Computed values

formula  symmetry  case  theory  surface energy per unit area [J/m^2]
Al2Ti5N3(01-15)  R-3m, #166  -  r2SCAN meta-GGA  1.97
Ca3VN3  Cmcm  (001) surface  r2SCAN meta-GGA  0.95
Fe3Co4Si(101)  I4/mmm, #139  -  r2SCAN meta-GGA  2.75
Ca6HfS8  Fm-3m  (311) surface  r2SCAN meta-GGA  0.90
PdVO4(100)  I41md, #109  -  r2SCAN meta-GGA  0.24
BaSiP2  C2/c  (11-2) surface  r2SCAN meta-GGA  0.72
Mn5Ga3(10-11)  P63/mcm, #193  -  r2SCAN meta-GGA  1.50
L12 YAl3(221)  -  -  r2SCAN meta-GGA  1.14
Li5PSe4Cl2(010)  Amm2, #38  -  r²SCAN+rVV10  0.34
HoTi2Ga4  I4/mmm  (110) surface  r2SCAN meta-GGA  1.54
HfGeTe3(100)  Pnma, #62  -  r²SCAN+D4  0.20
Ta2NiAs  P21/m  (11-2) surface, no spin  r²SCAN+rVV10  2.13